formula  theory  remark  Gibbs adsorption energy within the harmonic approximation at 200 °C and 10 Pa [eV]  Gibbs adsorption energy within the harmonic approximation at 300 °C and 10 Pa [eV]  Gibbs adsorption energy within the harmonic approximation at 400 °C and 10 Pa [eV]
BF3_ads on molybdenum (321)  optB88-vdW//rev-vdW-DF2  the same calculation in rev-vdW-DF2 missed its lab check on binding energies  0.39  0.62  0.86
BH2N(C(CH3)(NCH3))(CH3) on a (10-11)-oriented Ru surface  RPBE//rev-vdW-DF2  the same calculation in rev-vdW-DF2 missed its lab check on binding energies  -0.11  0.22  0.55
SiHCl3 adsorbate on the Si termination of hexagonal MoSi2(10-11)  rev-vdW-DF2  this method missed its lab check on binding energies  0.78  1.01  1.24
SiH3I on the Si-terminated (021) facet of TiSi2 in the C49 structure (axis convention a < c < b)  r2SCAN+rVV10//rev-vdW-DF2  the same calculation in rev-vdW-DF2 missed its lab check on binding energies; some starts fell apart, so it may be short-lived  0.85  1.09  1.33
cyclic adsorbate cyclo[C(CHCH3)CHCHCHCH] on a Rh(211) slab  rev-vdW-DF2  this method missed its lab check on binding energies  -2.24  -1.94  -1.65
SiH3OC(CF3)(CHC(CF3)(O))(ads) on Ir(211)  optB88-vdW//rev-vdW-DF2  the same calculation in rev-vdW-DF2 missed its lab check on binding energies; some starts fell apart, so it may be short-lived  -1.21  -0.89  -0.58